DFT results

aqueous cleavage of the Sb-O bond of Sb(OH)2-OSb(OH)2 (a cluster model of the native oxide of a III-V compound of Sb) by HF with H3O⁺, 3 further explicit waters, etchant at 1 mol/L, its parts already together, associative path by ωB97M-V/C-PCM//B3LYP-D4 (remark: this method missed its lab check) -> free energy of the pre-reaction complex with respect to the isolated reactants at 25 °C 40.6 kJ/mol, relative Gibbs energy of intermediate 1 (adduct, 25 °C, separated reactants = 0) -8.4 kJ/mol, Gibbs free energy change from the separated reactants to the second intermediate, an adduct, at 25 °C 11.0 kJ/mol, relative free energy of the product complex (PC) at 25 °C, with the sum of the isolated reactants set to zero -13.8 kJ/mol
HCOOH(a) → HCOO(a) + H(a) on the Rh(111) surface with a preadsorbed carbon density of 4.0 atoms/nm², 1.01 nm² cell by harmonic transition-state theory on r2SCAN+rVV10//rev-vdW-DF2 (remark: the same calculation in rev-vdW-DF2 missed its lab check on clean surfaces' barriers; any barrier to entering the layer is left out; the slab's lower magnetic state isn't used) -> common logarithm of the reaction probability per surface collision from the gas phase at 300 °C, layer blocking not included -0.3
4H-carborundum [P6<sub>3</sub>mc], vacancy-H pair (V<sub>C</sub>–H<sub>i</sub>), 4H polytype, charge -1, C1 symmetry, local vibrational mode: the highest of 2, an asymmetric Si-H-Si stretch by r2SCAN -> proportion of the vibrational mode's kinetic energy localised on the hydrogen of the defect 0.97, tilt of the defect H atom's oscillation direction away from the c-axis 42 deg
monoclinic gallium sesquioxide, N on the O site, on the O site with 3 Ga neighbours at a mean 1.87 Å, net spin 0 μB at charge +1 and 1 μB at charge 0 by DD-r2SCAN (remark: a lower electronic state was found; the host also self-traps holes; from an extrapolated curve; such barriers missed their lab check, and real ones can be far lower) -> Marcus barrier height for hole trapping at the defect with charge 0 0.14 eV
amorphous SiO2 with 4.1 OH per nm², surface O atom (bonded to Si, and to Si of the adsorbate; 0.2 Å below the adsorbate-free surface's top heavy atom) beside reacted SiF2 (inserted into a surface Si-O bond), coverage 0.69 per nm² by r2SCAN on r2SCAN+rVV10 geometries (remark: one small patch, and a learned potential made the glass; the surface is metastable, as it has a lower form; other products may be lower) -> ground-state Bader charge of O -1.60 e, Bader charge on O in the core-hole state, including the charge of the hole -0.89 e
HCOOH + O → HCOO + OH reaction with all species adsorbed on W(110) by optB88-vdW//rev-vdW-DF2 (remark: not checked against measurements) -> Δ<sub>r</sub>E for separately adsorbed species 0.20 eV
reaction AlCpI2* → AlI2* + (Cp)* on Al/Rh-terminated RhAl(110) by RPBE//rev-vdW-DF2 (remark: this method puts whole depositions too far uphill; a pose with a barely broken bond is lower) -> Δ<sub>r</sub>E for separately adsorbed species -0.39 eV
H abstraction from adsorbed SiH<sub>2</sub>OC(CF<sub>3</sub>)(CHC(CF<sub>3</sub>)(O)), giving SiHOC(CF<sub>3</sub>)(CHC(CF<sub>3</sub>)(O))* + H*, on Ir(111) by r2SCAN+rVV10//rev-vdW-DF2 (remark: the same calculation in rev-vdW-DF2 missed its lab check; a pose with a barely broken bond is lower; no saddle was found on the path) -> energy of the highest point on the proposed path relative to the adsorbed reactant 0.00 eV
amorphous phase of In-Ga-Zn-O with 4:2:3 cation stoichiometry, O atom (bonded to 2 In and 2 Zn at 1.98 to 2.23 Å), defect-free, quenched sample 2 by r2SCAN (remark: such values missed their lab check; a learned potential made the glass) -> nuclear quadrupole coupling constant C_Q of ¹⁷O 3.55 MHz, quadrupole asymmetry parameter η 0.38
O adlayer on the Cu(111) surface, 0.9 nm² cell by RPBE//rev-vdW-DF2 (remark: the surface itself rearranges; may be far too high, as forms that rebuild the surface were set aside) -> adlayer formation energy per adsorbate at 12.2/nm², with gas-phase O<sub>2</sub> as the reference state -0.60 eV
wurtzite cadmium(II) selenide [P6<sub>3</sub>mc], interstitial Na atom by HSE06 + a hydrogenic model with r2SCAN's band mass (remark: a lower state may be missing; spin-orbit coupling matters here, and is left out; this method missed its lab check) -> (+/0) donor level above the valence band 1.57 eV, (+/0) donor level below the conduction band 0.02 eV
tetragonal (P42/nmc) ZrO2 with La on 6.25% of the cation sites and compensating vacancies on 1.56% of the O sites, clamped to the polar phase's (111) plane at +1% biaxial strain, in its own lowest orientation, one quasi-random Zr30La2O63 cell by PBEsol (remark: not checked against measurements; the tetragonal cell is distorted, and is tetragonal only on average) -> shortest lattice parameter of the pseudocubic cell 5.126 angstrom, intermediate pseudocubic lattice parameter 5.127 angstrom, largest pseudocubic lattice parameter 5.225 angstrom